Computed values

monoclinic Cd5S4Se (No. 8) by PET-OMat-S (machine-learned potential) → mean atomic volume 26.9 A^3/atom
tetragonal BaRh2GaAs (No. 107), +1% biaxial strain in the (100) plane by HSE → mean atomic volume 21.4 A^3/atom